First-principles data

| Crystal | Space group | Functional | Energy of formation [eV/atom] |
|---|---|---|---|
| LuSeCl | P2$_1$/m, monoclinic | r²SCAN | -2.25 |
| cubic RbK3Br4 | Pm-3m, cubic | r²SCAN | -1.98 |